DFT results

| Formula | Symmetry | Functional | Electron band mass [m₀] |
|---|---|---|---|
| POCl3 | Pmn21 | rev-vdW-DF2 | 1.21 |